Computed values

| Compound | Space group | Theory | Refractive indices for light polarised (along a) | Refractive indices for light polarised (along b) | Refractive indices for light polarised (along c) | observed |
|---|---|---|---|---|---|---|
| Na2SiO3 | Cmc21 | r²SCAN | 1.519 | 1.526 | 1.534 | refractive index = 1.52 (orthorhombic, single listed value) |